Computed values

crystal & symmetry & system & functional & remark & result \\
\hline
4H-CSi & - & Si-site vanadium adjacent to the C self-interstitial, 4H polytype, charge +1, spin 1, on the quasi-cubic site of Si, about C3v symmetry, nucleus: C with 1 C at 1.32 Å and 1 V at 1.75 Å, part of the defect, 1.75 Å from the atom with the most spin & DD-PBE0 on HSE06 geometries & the ground state is unsure & ¹³C Fermi contact term a -0.20 MHz; b(¹³C) (where A∥ = a + 2b) -7.55 MHz; Voronoi spin population of the atom 0.392 electrons \\
α-cristobalite SiO2(101) with 4.9 single silanols per nm² & - & N atom (in C8H14HfNO; bonded to 2 C and Hf) of the adsorbed product of the step O-Hf(C5H5)(NMe2)2* + MeOH → O-Hf(C5H5)(NMe2)(OMe)* + HNMe2 (earlier: HfCp(NMe2)3 binds at O-H and loses NMe2 as HNMe2), coverage 0.61 per nm² & HSE06 ΔSCF on r²SCAN+rVV10 geometries & not checked against measurements; the product may have lower forms & N 1s CLS referenced to N bonded to 2 C and Hf in free CpHf(NMe2)3, average of 3 like atoms 0.34 eV \\
antipolar Pbca-Hf0.5Zr0.5O2 with 12.5% of the host cations replaced by gallium and 3.12% of the oxygen sites left vacant to compensate & - & on a (111) polar-phase template at 0% epitaxial strain, in its own energetically favored orientation, one Hf14Zr14Ga4O62 quasirandom configuration & LDA & not checked against measurements & calculated energy gap (counting any defect levels) 3.83 eV \\
free-standing (001) slab of monoclinic (P21/c) ZrO2 with 6 cation layers & - & 2×1 cell, bare, 1 Ta on Zr sites and 1 N on O sites per 54 Å² cell, dopants in the outermost cation layer & r²SCAN+rVV10 & not checked against measurements; the k-mesh can miss a band edge & ionisation potential of the dopant-side surface 7.54 eV; ionization energy at the surface far from the dopants 7.80 eV; electron affinity χ on the dopant side 3.64 eV; electron affinity (EA) at the face farther from the dopants 3.90 eV; calculated energy gap (counting any surface states) 3.91 eV \\
In-Ga-Zn oxide (amorphous, 5:1:3 metal atomic ratio) & - & In atom (bonded to 5 O; to 6 O without the defect; 3.86 Å from the defect) at an O vacancy (charge +2; the missing O was bonded to 2 In and 2 Zn; nearest metals In at 2.1 Å, Zn at 2.4 Å, In at 2.6 Å, Zn at 2.8 Å and Zn at 2.8 Å) & HSE06 on r²SCAN geometries & such values missed their lab check, which had only other elements; a learned potential made the glass; includes a lasting rearrangement of the glass & ¹¹⁵In quadrupolar coupling constant C_Q 200 MHz \\
gaseous SnH2Me2 & - & name: dihydridodimethyltin & binary-encounter-Bethe (BEB) theory on G0W0 levels//ωB97X-D3(BJ) & not checked against measurements & peak position of the electron-impact ionization cross section 64 eV \\
amorphous In-Zn oxide (In:Zn = 2:1) & - & O atom (bonded to 4 In; 3.49 Å from the defect) at interstitial H (charge -1; as a hydroxyl; nearest metals Zn at 2.4 Å, Zn at 2.6 Å, In at 2.7 Å, In at 2.8 Å and In at 2.8 Å) & r2SCAN & not checked against measurements; a learned potential made the glass; it may ionize in a larger cell; metals trap two of the electrons, and in HSE06 such forms are almost never as stable as charge +1; without the cell's charged background, about 0.2 eV higher per unit of positive charge; with the core hole its sign may differ & initial-state O 1s binding energy relative to the average for oxygen in the defect-free film 0.17 eV; initial-state O 1s core-level shift (CLS) from the same atom's binding energy in the pristine structure -0.06 eV \\
beta-N4Si3 & P63/m, no. 176 & Ta interstitial (Ta_i), spin magnetic moments of 3 and 2 μB in charge states +2 and +1, respectively & HSE06 & - & ΔQ in the one-dimensional configuration coordinate diagram (+2/+1) 0.98 amu^½ Å; largest atom displacement on changing charge state, +2/+1 0.09 angstrom \\
N2OSi2 & Cmc21, no. 36 & F–N defect pair (F_O–N_O), charge +1, spin 1/2, about Cs symmetry, nucleus: Si with 1 O at 1.62 Å and 3 N at 1.71 to 1.74 Å, 4.18 Å from the atom with the most spin, mean of 2 alike & HSE06 & - & Voronoi spin population of the atom 0.003 electrons; p-orbital spin population in the atom's PAW sphere 0.001 electrons; d-orbital spin population in the atom's PAW sphere 0.001 electrons \\
2H-S2W & P63/mmc, no. 194 & Mn interstitial (Mn_i), chemical potentials referenced to the elemental phases & HSE06 & a lower state may be missing; a hybrid suits this metal reservoir poorly; not checked against measurements & formation energy at the VBM for charge state 0 2.20 eV \\
amorphous In-Ga-Zn oxide (In:Ga:Zn = 2:3:1) & - & O atom (neighbours Ga at 1.83 Å (which has 4 O), Ga at 1.92 Å (4 O), In at 2.36 Å (6 O), Zn at 2.42 Å (5 O)), defect-free, quenched sample 7 & r2SCAN & not checked against measurements; a learned potential made the glass & initial-state O 1s binding energy relative to the average for oxygen in the defect-free film 0.38 eV \\
monoclinic HfO2 & P21/c & W on Hf's site next to interstitial H, charge 0, C1 symmetry, local vibrational mode: the 3rd highest of 3, a bend or wag of H across its bond to W & r2SCAN & - & ω_harm 1066 cm⁻¹ \\
atomic I adsorbed on Al/Cu-terminated θ-CuAl2(101) & - & - & detailed balance with unit sticking on r²SCAN+rVV10//rev-vdW-DF2 & the same calculation in rev-vdW-DF2 missed its lab check on binding energies & common logarithm of the desorption rate coefficient k_des in s⁻¹ at 200 °C -17.7; common logarithm of the desorption rate coefficient k_des in s⁻¹ at 300 °C -12.2; common logarithm of the desorption rate coefficient k_des in s⁻¹ at 400 °C -8.4 \\
NiSi2 & Fm-3m, no. 225 & Ti diffusing by the vacancy mechanism, Ni sublattice, paired with V_Ni, rich limits at the elemental references or the onset of spontaneous vacancy formation, other compounds not considered & RPBE on r²SCAN geometries & the same calculation in r2SCAN missed its lab check; an upper bound; diffusion in real samples may be far faster & diffusion activation energy at the equilibrium vacancy concentration under Ni-rich conditions 3.37 eV; diffusion activation energy at the equilibrium vacancy concentration under Si-rich conditions 2.43 eV \\
amorphous InGaZnO4 surface with 6.9 OH groups per nm² & - & band of the O-H stretch of hydrogen-bonded OH bonded to Al and In (one mode per cell) at the reacting site before the step O-AlCl2* + H2O → O-AlCl(OH)* + HCl (earlier: AlCl3 monomer binds at O-H and loses Cl as HCl), in-plane cell area of 1.2 nm² & r²SCAN+rVV10 & such values missed their lab check in r2SCAN+rVV10; one small patch, and a learned potential made the glass & harmonic vibrational wavenumber ν̃ 3057 cm⁻¹; harmonic wavenumber ν̃ of the deuterated analogue (D instead of H) 2230 cm⁻¹ \\
clean α-Al2O3(1-102) & - & C atom (bonded to H and 2 C; one of 5 alike) of intact adsorbed aniline, at a coverage of 0.82/nm² & PBEsol ΔSCF on r²SCAN+rVV10 geometries & not checked against measurements & C 1s XPS chemical shift vs. C bonded to H and 2 C in gaseous aniline, mean of 5 such atoms 0.29 eV \\